Relaxed structures from a DFT study of these cases:
- a C vacancy with added 4 H near the interface of nitrided SiO2 on the polar faces of 4H-SiC
- a C vacancy near the interface of nitrided SiO2 on the polar faces of 4H-SiC

They can include metastable forms and reference structures, such as a clean host or a free molecule. Learned potentials proposed many of the starting structures, and made any amorphous part.

A periodic cell (C82H7N13O62Si122, charge +2), relaxed in r2SCAN:
286
Lattice="11.0972 0 0 -0.4268 11.089 0 -0.4669 -0.38 26.8402" pbc="T T T"
C 7.989 0.702 0.537
C 2.026 2.058 0.708
C 6.346 6.514 0.742
C 3.287 7.287 0.68
C 0.209 7.948 0.673
C 10.131 2.939 0.788
N 5.009 1.378 0.912
C 1.217 5.055 0.855
N 8.379 8.785 0.877
N 5.41 9.567 0.854
N 2.452 10.25 0.935
N 10.546 10.97 0.893
N 7.097 3.609 0.962
N 4.197 4.283 0.962
N 9.25 5.822 0.999
Si 7.109 10.008 1.228
Si 1.579 0.325 1.337
Si 9.731 1.137 1.29
Si 6.686 1.904 1.328
Si 3.76 2.589 1.336
Si 5.031 7.851 1.25
Si 1.994 8.55 1.31
Si 10.049 9.287 1.274
Si 4.144 10.758 1.333
Si 0.764 3.329 1.409
Si 8.778 4.135 1.411
Si 5.845 4.778 1.417
Si 2.949 5.513 1.403
Si -0.159 6.247 1.444
Si 8.052 7.076 1.385
C 1.582 0.377 3.242
C 9.69 1.132 3.209
C 6.716 1.86 3.227
C 3.719 2.593 3.246
C 4.998 7.77 3.179
C 1.993 8.494 3.218
C 10.128 9.238 3.202
C 7.137 10.025 3.168
C 4.15 10.733 3.233
C 0.748 3.331 3.288
C 8.832 4.087 3.289
C 5.859 4.828 3.293
C 2.887 5.559 3.278
C -0.122 6.283 3.301
C 7.983 7.057 3.27
Si 6.293 0.142 3.839
Si 6.702 8.297 3.838
Si 3.717 9.001 3.826
Si 0.723 9.737 3.844
Si 8.841 10.485 3.826
Si 3.296 0.872 3.853
Si 0.304 1.602 3.864
Si 8.412 2.353 3.87
Si 5.433 3.091 3.877
Si 2.458 3.828 3.89
Si 10.546 4.559 3.901
Si 7.559 5.329 3.904
Si 4.586 6.062 3.883
Si 1.59 6.773 3.87
Si 9.691 7.536 3.886
C 6.305 0.144 5.741
C 3.715 9 5.745
C 8.842 10.478 5.748
C 3.31 0.878 5.766
C 0.313 1.601 5.788
C 8.423 2.35 5.775
C 5.44 3.095 5.779
C 2.451 3.832 5.788
C 10.546 4.564 5.79
C 7.559 5.325 5.796
C 4.58 6.064 5.785
C 1.581 6.765 5.761
C 9.69 7.537 5.786
C 6.695 8.283 5.762
C 0.732 9.738 5.769
Si 1.613 0.374 6.315
Si 2.004 8.473 6.337
Si 4.185 10.734 6.323
Si 9.69 1.105 6.381
Si 6.718 1.862 6.391
Si 3.738 2.61 6.383
Si 0.736 3.344 6.383
Si 8.832 4.083 6.391
Si 5.855 4.828 6.406
Si 2.877 5.56 6.394
Si -0.133 6.297 6.388
Si 7.977 7.05 6.404
Si 4.995 7.783 6.397
Si 10.114 9.255 6.395
Si 7.134 9.997 6.384
C 1.979 8.437 8.228
C 4.194 10.747 8.21
C 1.571 0.367 8.3
C 9.688 1.104 8.274
C 6.709 1.868 8.294
C 3.736 2.613 8.282
C 0.717 3.356 8.278
C 8.822 4.088 8.274
C 5.844 4.829 8.307
C 2.868 5.558 8.291
C -0.147 6.304 8.277
C 7.971 7.047 8.31
C 4.979 7.786 8.31
C 10.11 9.255 8.308
C 7.127 9.999 8.297
Si 2.556 10.093 8.669
Si 10.926 -0.125 8.946
Si 7.979 0.634 8.931
Si 5.009 1.38 8.918
Si 2.037 2.2 8.875
Si 10.078 2.842 8.869
Si 7.127 3.602 8.931
Si 4.147 4.346 8.945
Si 1.15 5.11 8.89
Si 9.251 5.802 8.929
Si 6.262 6.555 8.944
Si 3.278 7.268 8.944
Si 0.268 8.004 8.939
Si 8.396 8.769 8.939
Si 5.425 9.504 8.928
H 2.017 0.384 9.327
H 2.638 10.057 10.123
C 2.045 2.057 10.75
C 10.077 2.836 10.722
C 7.991 0.644 10.837
C 5.036 1.437 10.824
C 7.134 3.625 10.832
C 1.145 5.101 10.758
C 9.235 5.795 10.837
C 6.239 6.575 10.845
C 8.381 8.791 10.84
C 5.347 9.532 10.849
C -0.084 -0.106 10.858
C 4.13 4.357 10.861
C 3.225 7.322 10.869
C 0.201 7.962 10.857
Si 0.709 3.339 11.175
H 3.167 0.002 11.444
Si 9.704 1.154 11.462
Si 6.732 1.916 11.46
Si 3.712 2.631 11.482
Si 8.849 4.07 11.453
Si 5.853 4.845 11.493
Si 2.816 5.547 11.514
Si -0.173 6.237 11.509
Si 7.962 7.053 11.453
Si 4.946 7.782 11.515
Si 10.086 9.267 11.504
H 1.648 9.849 11.459
Si 7.104 10.021 11.479
Si 1.829 8.339 11.622
Si 4.277 10.883 11.586
Si 1.519 0.478 11.677
C 0.728 3.312 12.899
C 6.684 1.889 13.33
C 7.984 7.06 13.315
C 9.722 1.169 13.356
C 3.685 2.608 13.388
C 8.892 4.049 13.37
C 5.894 4.838 13.402
C 2.811 5.498 13.447
C 4.951 7.729 13.428
C 10.105 9.306 13.408
C 7.103 10.013 13.363
C 4.154 10.72 13.432
C -0.143 6.241 13.465
C 1.942 8.437 13.459
C 1.583 0.415 13.586
Si 2.207 3.733 13.915
Si -0.389 4.381 13.927
Si 7.652 5.332 13.947
Si 6.278 0.171 14.015
Si 0.335 1.851 13.964
Si 8.403 2.363 13.957
Si 5.425 3.137 14.02
Si 9.659 7.575 13.992
Si 6.688 8.263 13.995
Si 3.673 8.97 13.976
Si 8.799 10.551 13.977
Si 3.344 0.902 14.077
Si 4.542 5.962 14.078
Si 0.696 9.716 14.143
Si 1.548 6.695 14.159
C 0.726 3.313 15.226
H 6.69 8.26 15.474
O 8.41 2.198 15.591
O 7.943 5.449 15.554
O 3.464 8.944 15.591
O 8.56 10.744 15.605
N 6.322 0.432 15.739
O 3.653 0.993 15.686
O 4.541 5.688 15.71
N 9.49 7.77 15.695
N 5.383 3.122 15.771
N 1.623 6.769 15.914
N 0.72 9.41 15.871
Si 7.948 0.767 16.248
Si 5.079 1.49 16.348
H 0.711 3.292 16.315
Si 2.122 8.417 16.352
Si 8.975 6.31 16.465
O 10.348 5.432 16.715
Si 5.005 4.512 16.765
Si 10.449 8.764 16.752
Si 0.594 6.234 17.233
O 6.119 5.187 17.729
O 7.943 0.883 17.817
O 3.9 3.937 17.839
O 8.219 6.771 17.778
O 0.012 7.668 17.759
O 2.594 8.393 17.866
O 9.725 9.681 17.861
O 4.937 1.55 17.955
O 1.153 5.636 18.642
Si 6.869 6.357 18.56
O 5.956 7.686 18.704
O 0.297 0.629 18.82
Si 3.995 2.61 18.79
O 2.525 1.978 18.975
Si 10.011 10.471 19.247
Si 7.628 0.396 19.327
O 6.04 10.346 19.346
Si 2.476 8.843 19.406
O 2.086 10.411 19.388
Si 1.73 0.729 19.581
O 9.018 -0.217 19.834
Si 5.546 8.842 19.769
O 7.432 5.807 19.958
O 3.958 8.774 20.03
O 10.142 6.217 20.136
Si 0.682 6.363 20.064
O 1.436 7.82 20.125
O 7.403 1.749 20.17
O 4.623 2.854 20.243
O -0.369 9.795 20.569
Si 8.804 5.527 20.779
O 8.927 3.902 20.899
O 1.414 0.857 21.177
O 6.25 8.44 21.158
Si 7.919 2.719 21.377
O 1.198 5.622 21.41
Si 5.125 2.634 21.764
Si 0.213 10.664 21.839
O 6.548 3.391 21.943
O 5.419 1.082 22.152
O 8.572 6.168 22.232
O 7.582 10.435 22.175
O 8.659 1.839 22.521
Si 6.601 9.209 22.521
O 10.527 0.032 22.781
O 3.975 3.133 22.767
O 1.269 9.895 22.8
Si 8.975 0.325 23.009
Si 1.296 5.776 23.011
O 5.288 9.808 23.241
O 2.359 6.917 23.439
Si 5.268 0.239 23.526
Si 7.721 6.626 23.503
O 7.325 8.178 23.489
O 1.82 4.374 23.594
O 6.389 5.715 23.659
O -0.1 6.141 23.727
O 3.712 0.23 23.883
Si 3.183 3.666 24.056
Si 2.035 10.352 24.159
O 8.635 0.01 24.581
O 4.591 7.32 24.729
O 6.139 0.863 24.769
O 4.2 4.681 24.802
Si 5.298 5.861 24.828
O 8.626 6.531 24.822
Si 2.992 7.523 24.786
O 2.57 9.056 24.941
O 1.498 0.121 25.13
O 2.657 2.528 25.085
Si 10.121 6.053 25.081
O -0.055 2.156 25.199
O 8.262 2.374 25.347
Si 7.6 0.868 25.494
O 9.987 4.471 25.459
Si 1.422 1.648 25.665
Si 9.733 2.913 25.8
O 2.509 6.696 26.113
O -0.288 7.145 26.112
O 6.15 5.85 26.201
H 0.791 4.676 26.604

A periodic cell (C82H7N13O62Si122, charge +3, net moment 1 μB), relaxed in r2SCAN:
286
Lattice="11.0972 0 0 -0.4268 11.089 0 -0.4669 -0.38 26.8402" pbc="T T T"
C 7.978 0.713 0.527
C 3.264 7.262 0.637
C 0.225 7.93 0.642
C 2.016 2.067 0.703
C 6.319 6.517 0.731
C 10.119 2.949 0.779
C 1.204 5.056 0.846
N 5 1.388 0.909
N 8.381 8.793 0.876
N 5.402 9.582 0.85
N 2.45 10.269 0.929
N 10.538 10.98 0.886
N 7.085 3.619 0.957
N 4.182 4.285 0.961
N 9.237 5.835 0.997
Si 7.106 10.028 1.224
Si 1.569 0.345 1.337
Si 9.713 1.15 1.28
Si 6.676 1.913 1.327
Si 3.746 2.591 1.339
Si 5.032 7.889 1.269
Si 1.996 8.599 1.321
Si 10.043 9.313 1.276
Si 4.141 10.781 1.34
Si 0.752 3.332 1.403
Si 8.766 4.139 1.41
Si 5.828 4.774 1.422
Si 2.931 5.493 1.413
Si -0.167 6.239 1.449
Si 8.049 7.092 1.394
C 1.572 0.386 3.233
C 9.675 1.14 3.191
C 6.705 1.868 3.224
C 3.707 2.599 3.243
C 4.985 7.777 3.173
C 1.997 8.498 3.201
C 10.127 9.239 3.19
C 7.128 10.032 3.162
C 4.143 10.743 3.231
C 0.737 3.345 3.275
C 8.823 4.096 3.284
C 5.848 4.833 3.291
C 2.876 5.566 3.279
C -0.126 6.295 3.3
C 7.971 7.063 3.269
Si 6.283 0.153 3.847
Si 0.285 1.619 3.849
Si 6.698 8.309 3.843
Si 3.715 9.019 3.841
Si 0.717 9.751 3.845
Si 8.833 10.498 3.821
Si 3.285 0.88 3.863
Si 8.399 2.362 3.87
Si 5.419 3.094 3.882
Si 2.446 3.831 3.893
Si 10.537 4.568 3.902
Si 7.548 5.332 3.908
Si 4.577 6.065 3.887
Si 1.586 6.785 3.883
Si 9.686 7.543 3.891
C 6.292 0.146 5.747
C 0.279 1.627 5.739
C 3.715 9.007 5.746
C 0.725 9.739 5.747
C 8.838 10.484 5.737
C 3.288 0.879 5.762
C 8.404 2.36 5.772
C 5.425 3.097 5.782
C 2.44 3.839 5.787
C 10.537 4.585 5.79
C 7.549 5.331 5.794
C 4.575 6.067 5.781
C 1.584 6.791 5.777
C 9.684 7.545 5.784
C 6.691 8.287 5.757
Si 1.556 0.394 6.318
Si 4.166 10.737 6.346
Si 9.678 1.118 6.37
Si 6.702 1.864 6.398
Si 3.723 2.604 6.385
Si 0.718 3.35 6.364
Si 8.822 4.092 6.392
Si 5.846 4.828 6.41
Si 2.875 5.567 6.399
Si -0.132 6.316 6.397
Si 7.974 7.053 6.405
Si 4.994 7.785 6.4
Si 2.01 8.509 6.373
Si 10.116 9.265 6.395
Si 7.132 10.002 6.384
C 1.544 0.413 8.196
C 4.179 10.732 8.234
C 9.678 1.111 8.262
C 6.694 1.863 8.302
C 3.714 2.602 8.3
C 0.702 3.367 8.272
C 8.815 4.099 8.273
C 5.84 4.819 8.308
C 2.877 5.567 8.291
C -0.129 6.328 8.286
C 7.982 7.049 8.306
C 4.996 7.776 8.306
C 2.014 8.516 8.286
C 10.129 9.274 8.307
C 7.136 9.994 8.29
Si 1.984 2.129 8.746
Si 2.442 10.281 8.697
Si -0.129 -0.088 8.929
Si 7.976 0.628 8.926
Si 4.993 1.348 8.924
Si 10.061 2.843 8.851
Si 7.121 3.592 8.931
Si 1.162 5.116 8.879
Si 9.269 5.813 8.926
Si 6.277 6.541 8.942
Si 3.296 7.284 8.947
Si 0.31 8.044 8.941
Si 8.421 8.771 8.937
Si 5.436 9.489 8.924
Si 4.143 4.328 8.952
H 2.425 10.522 10.133
H 2.501 1.103 10.218
C 10.07 2.825 10.705
C 1.178 5.072 10.747
C 7.963 0.621 10.831
C 4.956 1.286 10.848
C 2.085 1.935 10.832
C 7.131 3.571 10.831
C 9.29 5.801 10.833
C 6.292 6.515 10.844
C 8.448 8.759 10.839
C 5.487 9.436 10.841
C -0.18 -0.078 10.859
C 4.151 4.281 10.871
C 3.304 7.226 10.868
C 0.345 8.053 10.865
Si 0.685 3.324 11.145
Si 8.858 4.064 11.445
H 3.132 9.609 11.389
Si 9.65 1.152 11.454
Si 6.697 1.849 11.464
Si 3.748 2.568 11.544
Si 5.875 4.799 11.499
Si 2.857 5.491 11.514
Si -0.105 6.265 11.503
Si 8.003 7.034 11.453
Si 5.021 7.711 11.515
Si 10.129 9.274 11.506
Si 7.17 9.978 11.475
Si 2.023 8.338 11.63
H 1.679 10.3 11.591
Si 4.333 10.65 11.586
Si 1.327 0.435 11.812
C 0.763 3.27 12.871
C 6.681 1.87 13.33
C 8.009 7.047 13.314
C 9.714 1.171 13.353
C 3.696 2.591 13.427
C 8.907 4.042 13.356
C 5.912 4.813 13.407
C 2.831 5.484 13.443
C -0.112 6.245 13.442
C 4.981 7.705 13.434
C 10.128 9.304 13.416
C 7.121 9.998 13.364
C 4.145 10.694 13.431
C 1.979 8.462 13.458
C 1.534 0.441 13.702
Si 2.216 3.725 13.915
Si -0.371 4.385 13.884
Si 7.668 5.322 13.946
Si 6.284 0.156 14.014
Si 0.315 1.864 14.009
Si 8.401 2.357 13.953
Si 5.439 3.119 14.043
Si 9.681 7.569 13.991
Si 6.715 8.248 14.002
Si 3.707 8.948 14.008
Si 8.811 10.548 13.983
Si 3.335 0.884 14.099
Si 4.565 5.941 14.085
Si 1.571 6.691 14.151
Si 0.707 9.715 14.181
C 0.712 3.356 15.204
H 6.72 8.245 15.48
O 8.405 2.196 15.587
O 7.955 5.433 15.553
O 3.501 8.902 15.619
O 8.581 10.746 15.61
N 6.334 0.409 15.739
O 3.67 0.958 15.701
O 4.554 5.662 15.713
N 9.512 7.751 15.694
N 5.402 3.099 15.788
N 1.637 6.747 15.906
N 0.748 9.379 15.894
Si 7.958 0.761 16.248
H 0.677 3.371 16.291
Si 5.094 1.466 16.361
Si 2.148 8.384 16.37
Si 8.985 6.294 16.466
O 10.355 5.413 16.715
Si 5.018 4.493 16.778
Si -0.629 8.739 16.764
Si 0.606 6.209 17.228
O 6.126 5.175 17.743
O 7.949 0.88 17.818
O 3.906 3.918 17.841
O 8.224 6.761 17.775
O 0.027 7.64 17.767
O 2.615 8.341 17.883
O 9.737 9.657 17.864
O 4.949 1.53 17.967
O 1.165 5.611 18.639
Si 6.875 6.353 18.563
O 5.959 7.681 18.704
O 0.292 0.616 18.83
Si 3.999 2.591 18.792
O 2.531 1.955 18.975
Si 10.011 10.452 19.249
Si 7.631 0.387 19.325
O 6.036 10.343 19.343
Si 2.484 8.821 19.413
O 2.077 10.383 19.368
Si 1.733 0.706 19.577
O 9.013 -0.243 19.832
Si 5.549 8.838 19.767
O 7.44 5.819 19.969
O 3.963 8.771 20.046
O 10.153 6.207 20.139
Si 0.692 6.344 20.055
O 1.446 7.799 20.137
O 7.412 1.738 20.175
O 4.621 2.848 20.246
O -0.372 9.774 20.573
Si 8.812 5.525 20.779
O 8.929 3.901 20.899
O 1.429 0.829 21.178
O 6.26 8.44 21.156
Si 7.926 2.714 21.375
O 1.208 5.595 21.402
Si 5.13 2.625 21.761
Si 0.212 10.645 21.836
O 6.553 3.378 21.948
O 5.407 1.069 22.148
O 8.593 6.162 22.243
O 7.571 10.45 22.183
O 8.675 1.845 22.525
Si 6.6 9.214 22.515
O 10.53 0.019 22.782
O 3.99 3.131 22.776
O 1.262 9.877 22.81
Si 8.982 0.329 23.007
Si 1.313 5.763 22.993
O 5.282 9.797 23.246
O 2.373 6.912 23.424
Si 5.262 0.23 23.521
Si 7.739 6.641 23.501
O 7.331 8.188 23.487
O 1.834 4.377 23.608
O 6.413 5.721 23.675
O -0.074 6.148 23.728
O 3.709 0.216 23.896
Si 3.196 3.659 24.06
Si 2.022 10.352 24.161
O 8.643 0.022 24.585
O 4.588 7.317 24.745
O 6.134 0.863 24.761
O 4.209 4.683 24.814
Si 5.306 5.859 24.822
O 8.65 6.57 24.827
Si 2.996 7.538 24.755
O 2.543 9.049 24.958
O 1.488 0.124 25.133
O 2.663 2.527 25.091
Si 10.132 6.051 25.06
O -0.057 2.172 25.194
O 8.252 2.388 25.341
Si 7.594 0.877 25.481
O 9.983 4.483 25.458
Si 1.417 1.654 25.659
Si 9.725 2.917 25.791
O 2.521 6.689 26.114
O -0.257 7.173 26.103
O 6.146 5.878 26.212
H 0.785 4.675 26.596

A periodic cell (C82H7N13O62Si122, charge +3, net moment 1 μB), relaxed in r2SCAN:
286
Lattice="11.0972 0 0 -0.4268 11.089 0 -0.4669 -0.38 26.8402" pbc="T T T"
C 7.976 0.705 0.523
C 3.264 7.252 0.632
C 0.224 7.922 0.636
C 2.015 2.06 0.697
C 6.317 6.508 0.728
C 10.119 2.942 0.774
C 1.205 5.048 0.838
N 5.401 9.572 0.846
N 4.999 1.379 0.904
N 8.378 8.785 0.871
N 2.449 10.26 0.923
N 10.537 10.972 0.88
N 7.084 3.61 0.956
N 4.183 4.276 0.956
N 9.234 5.827 0.991
Si 7.103 10.02 1.219
Si 1.569 0.337 1.329
Si 9.712 1.143 1.273
Si 6.674 1.903 1.324
Si 3.746 2.582 1.334
Si 5.031 7.88 1.266
Si 1.996 8.59 1.315
Si 10.042 9.304 1.266
Si 4.14 10.772 1.334
Si 0.752 3.325 1.397
Si 8.765 4.131 1.406
Si 5.827 4.765 1.42
Si 2.931 5.483 1.407
Si -0.168 6.229 1.44
Si 8.046 7.083 1.389
C 1.573 0.378 3.224
C 9.672 1.132 3.184
C 6.701 1.857 3.222
C 3.708 2.591 3.236
C 4.984 7.768 3.171
C 1.998 8.486 3.194
C 10.124 9.229 3.182
C 7.123 10.024 3.159
C 4.142 10.732 3.225
C 0.738 3.338 3.267
C 8.823 4.088 3.28
C 5.847 4.824 3.289
C 2.877 5.555 3.273
C -0.127 6.282 3.291
C 7.967 7.054 3.263
Si 0.285 1.614 3.836
Si 6.696 8.3 3.841
Si 3.714 9.011 3.838
Si 0.718 9.739 3.829
Si 8.828 10.488 3.808
Si 6.277 0.143 3.85
Si 3.289 0.873 3.852
Si 8.393 2.357 3.859
Si 5.417 3.086 3.883
Si 2.446 3.82 3.892
Si 10.538 4.556 3.901
Si 7.547 5.323 3.906
Si 4.575 6.055 3.887
Si 1.585 6.77 3.874
Si 9.684 7.527 3.876
C 3.296 0.873 5.748
C 0.279 1.621 5.724
C 3.711 8.997 5.744
C 0.725 9.727 5.729
C 8.831 10.476 5.728
C 6.281 0.136 5.758
C 8.393 2.359 5.763
C 5.423 3.09 5.781
C 2.442 3.825 5.782
C 10.54 4.569 5.788
C 7.549 5.323 5.793
C 4.575 6.059 5.781
C 1.581 6.772 5.764
C 9.681 7.523 5.769
C 6.69 8.279 5.757
Si 1.573 0.393 6.276
Si 9.668 1.126 6.322
Si 10.111 9.238 6.341
Si 6.694 1.857 6.404
Si 3.722 2.596 6.398
Si 0.729 3.339 6.385
Si 8.825 4.088 6.394
Si 5.846 4.819 6.412
Si 2.873 5.552 6.398
Si -0.129 6.296 6.394
Si 7.971 7.044 6.405
Si 4.992 7.776 6.403
Si 2.008 8.485 6.36
Si 7.122 9.992 6.389
Si 4.151 10.725 6.362
C 1.556 0.403 8.151
C 9.659 1.128 8.241
C 6.695 1.854 8.308
C 3.721 2.587 8.294
C 0.728 3.338 8.277
C 8.822 4.09 8.275
C 5.845 4.815 8.308
C 2.877 5.549 8.286
C -0.13 6.314 8.284
C 7.984 7.047 8.308
C 4.994 7.771 8.308
C 2.009 8.48 8.256
C 10.117 9.244 8.276
C 7.123 9.99 8.299
C 4.143 10.722 8.269
Si 10.944 -0.098 8.572
Si 2.397 10.235 8.709
Si 7.967 0.621 8.934
Si 4.983 1.347 8.937
Si 2.017 2.089 8.884
Si 10.094 2.859 8.862
Si 7.126 3.587 8.937
Si 4.146 4.313 8.949
Si 1.165 5.095 8.89
Si 9.271 5.808 8.931
Si 6.278 6.539 8.946
Si 3.296 7.259 8.943
Si 0.32 8.021 8.937
Si 8.406 8.768 8.945
Si 5.411 9.487 8.943
H 0.616 -0.104 10.143
H 2.147 10.344 10.133
C 10.091 2.844 10.715
C 8.016 0.625 10.837
C 2.023 2.115 10.765
C 7.14 3.582 10.836
C 1.172 5.116 10.762
C 9.294 5.81 10.839
C 6.304 6.535 10.846
C 8.464 8.786 10.847
C 4.969 1.309 10.851
C 4.168 4.293 10.865
C 3.325 7.185 10.861
C 0.355 8.057 10.865
C 5.428 9.469 10.861
C 0.002 -0.086 11.071
Si 0.719 3.371 11.184
H 2.998 9.52 11.381
Si 9.712 1.187 11.475
Si 6.712 1.86 11.469
Si 3.713 2.589 11.495
Si 8.865 4.07 11.455
Si 5.879 4.811 11.498
Si 2.866 5.483 11.512
Si -0.102 6.276 11.513
Si 8.013 7.046 11.46
Si 5.017 7.718 11.519
Si 7.158 9.995 11.487
H 2.849 -0.055 11.642
Si 2.059 8.291 11.618
Si 10.169 9.253 11.559
Si 4.261 10.712 11.619
Si 1.564 0.665 11.851
C 0.728 3.314 12.917
C 6.687 1.875 13.335
C 8.011 7.058 13.321
C 9.728 1.177 13.365
C 3.688 2.597 13.412
C 8.903 4.053 13.37
C 5.911 4.825 13.405
C 2.832 5.494 13.448
C 4.981 7.713 13.435
C 10.131 9.306 13.443
C 7.126 10.006 13.372
C -0.118 6.259 13.459
C 1.979 8.466 13.453
C 4.15 10.702 13.463
C 1.568 0.471 13.738
Si 2.211 3.74 13.931
Si -0.381 4.404 13.931
Si 6.291 0.162 14.025
Si 0.321 1.885 14.04
Si 8.405 2.366 13.96
Si 5.434 3.129 14.031
Si 7.663 5.332 13.953
Si 9.681 7.575 14.012
Si 6.714 8.255 14.005
Si 3.707 8.953 14.011
Si 8.818 10.554 13.99
Si 3.353 0.905 14.144
Si 4.564 5.95 14.085
Si 1.569 6.701 14.155
Si 0.721 9.734 14.178
C 0.717 3.37 15.249
H 6.717 8.254 15.484
O 8.421 2.202 15.593
O 7.95 5.451 15.56
O 3.503 8.899 15.622
O 8.593 10.751 15.616
N 6.351 0.422 15.749
O 3.694 0.986 15.74
O 4.56 5.678 15.715
N 9.508 7.764 15.711
N 5.415 3.116 15.781
N 1.637 6.753 15.912
N 0.756 9.388 15.894
Si 7.974 0.769 16.256
H 0.701 3.368 16.337
Si 5.125 1.49 16.376
Si 2.151 8.388 16.375
Si 8.98 6.307 16.478
O 10.349 5.426 16.727
Si 5.023 4.505 16.774
Si -0.621 8.752 16.768
Si 0.605 6.218 17.232
O 6.13 5.18 17.747
O 7.966 0.889 17.825
O 3.91 3.927 17.837
O 8.222 6.772 17.79
O 0.034 7.653 17.772
O 2.622 8.344 17.888
O 9.748 9.674 17.867
O 4.991 1.561 17.983
O 1.164 5.616 18.641
Si 6.873 6.358 18.571
O 5.954 7.684 18.709
O 0.303 0.631 18.837
Si 4.016 2.608 18.796
O 2.555 1.955 18.977
Si 7.64 0.394 19.33
O 6.048 10.347 19.346
Si 10.02 10.467 19.252
Si 2.489 8.824 19.416
O 2.081 10.386 19.369
Si 1.746 0.713 19.58
O 9.024 -0.23 19.84
Si 5.552 8.844 19.77
O 7.437 5.82 19.976
O 10.154 6.214 20.143
Si 0.694 6.349 20.056
O 1.452 7.802 20.143
O 3.967 8.781 20.053
O 7.415 1.744 20.181
O 4.629 2.875 20.253
O -0.363 9.782 20.573
Si 8.814 5.53 20.781
O 8.934 3.906 20.905
O 1.443 0.834 21.182
O 6.267 8.442 21.157
Si 7.933 2.718 21.381
O 1.21 5.594 21.399
Si 5.136 2.632 21.764
Si 0.222 10.65 21.835
O 6.561 3.379 21.962
O 5.405 1.072 22.143
O 8.594 6.168 22.245
O 7.579 10.45 22.186
O 8.684 1.846 22.527
Si 6.605 9.216 22.516
O 10.54 0.023 22.783
O 3.994 3.133 22.781
O 1.268 9.875 22.808
Si 8.99 0.33 23.008
Si 1.313 5.761 22.99
O 5.284 9.799 23.24
O 2.373 6.911 23.422
Si 5.263 0.232 23.515
Si 7.738 6.643 23.502
O 7.329 8.19 23.494
O 1.833 4.376 23.608
O 6.411 5.722 23.672
O -0.075 6.146 23.723
O 3.711 0.216 23.896
Si 3.195 3.659 24.061
Si 2.026 10.35 24.159
O 8.649 0.022 24.585
O 4.588 7.316 24.747
O 6.136 0.863 24.756
O 4.206 4.684 24.816
Si 5.306 5.858 24.82
O 8.649 6.565 24.828
Si 2.997 7.537 24.752
O 2.546 9.047 24.958
O 1.49 0.12 25.13
O 2.662 2.525 25.089
Si 10.131 6.046 25.055
O -0.058 2.166 25.189
O 8.249 2.387 25.339
Si 7.594 0.875 25.477
O 9.984 4.479 25.453
Si 1.417 1.65 25.654
Si 9.724 2.913 25.785
O 2.519 6.684 26.11
O -0.255 7.166 26.097
O 6.146 5.872 26.209
H 0.788 4.668 26.588
